Calculated properties

Compound; Space group; System; Functional; Remark; Result
Ga3N2As; Imm2; -; PBEsol; -; "unit-cell parameter a 3.432 Å; b lattice parameter 10.38 Å; lattice constant c 4.862 Å; theoretical density 5.984 g/cm³; average nearest-neighbor distance ⟨dNN⟩ 2.035 Å; minimum interatomic distance 1.967 Å"
Bi3SbSTe5; P1, no. 1; neutral V_Bi center (site 2 of 3), 30 atoms/cell; r2SCAN+rVV10; doubtful: the moment doesn't fit the electron count, so bands are partly filled on this k-mesh; "total magnetization of the cell 0.667 Bohr magnetons; maximum atom-resolved spin moment 0.124 Bohr magnetons"
MgCdZnTe3; P63mc; (10-10) surface, 7.7 Å film; LDA; doubtful: it includes the strain energy of another functional's geometry; surface energy γ 0.39 J m⁻²
SrRbCl3; Cmcm, no. 63; -; PBE; -; "relative permittivity εr (electronic contribution, averaged over directions) 2.534; long-wavelength index of refraction (isotropic average) 1.592"